DFT results

compound	symmetry	method	remark	bulk elastic modulus [GPa]
Ru3V	Pm-3m	PBEsol	-	306
MgTi2Ir	Fm-3m	optPBE-vdW	-	143
CdIr7	Fm-3m	PET-MAD-S 1.6 (machine-learned potential)	-	269
Ti3MoIr2	Cmmm	PET-OMAD-S (machine-learned potential)	-	206
CMgTi3	Pm-3m	LDA	-	149
Ag4PbS6Si	Cm	MACE-MPA-0 (machine-learned potential)	-	44
NbSbP2O10	P4mm	PBEsol	-	151
MnTaV	Imma	PET-OMat-S (machine-learned potential)	-	211
AgGaSSe2Zn	P1	PET-OMat-S (machine-learned potential)	-	54
Cu2YZr	Fm-3m	SevenNet-l3i5 (machine-learned potential)	-	87
BaZnCd	C2/m	PBEsol	-	33
Y2InP	R-3m	SevenNet-l3i5 (machine-learned potential)	-	66
AlBaInPd	R3m	PET-MAD-S 1.6 (machine-learned potential)	-	52
AgO2Sr	P4/mmm	SevenNet-l3i5 (machine-learned potential)	-	84
B7P3As2Sb2	R3m	PET-OMat-S (machine-learned potential)	-	127
Sc2AsSe	R-3m	PBEsol	-	90
Al4NAs2P	R3m	HSE06	-	92
Cd3Mg2S4Se	R3m	MACE-MPA-0 (machine-learned potential)	-	50
SrIrO6I	P312	PBEsol	-	95
AsBa2O6Sc	Fm-3m	SOGGA	-	163
B2 RuSc	Pm-3m	PET-OMAD-S (machine-learned potential)	-	141
Zr2VCr	R-3m	r2SCAN	doubtful	92
Nb3Sn2V	Amm2	PET-OMat-S (machine-learned potential)	-	145
PS2ScSe2	C2	PET-OMat-S+D3(BJ) (machine-learned potential)	-	32